Computed values

## silicon (100) surface (2×1) whose dimers each carry one hydrogen atom and one NH$_2$ group, with all the groups on the same side of the row, surface Si atom (bonded to 4 Si; 2.9 Å below the surface's top heavy atom; one of 8 alike)
r²SCAN+rVV10 results
Si-Si bond length (min): 2.35 Å
largest bond length d(Si–Si): 2.38 Å

## pristine (001) facet of C54-type TiSi$_2$, surface Si atom (bonded to 2 Si and 3 Ti, and to N of the adsorbate; 0.1 Å below the adsorbate-free surface's top heavy atom; one of 2 alike) beside adsorbed atomic N, coverage 0.64 per nm²
r²SCAN+rVV10 results
remark: the thin slab distorts; the surface is metastable, as it has a lower form
Si-Si bond length (min): 2.44 Å
largest bond length d(Si–Si): 2.48 Å
minimum Si–Ti bond length: 2.55 Å
distance from Si to its farthest bonded Ti neighbor: 2.69 Å
length of the Si-N bond to the adsorbed species: 1.75 Å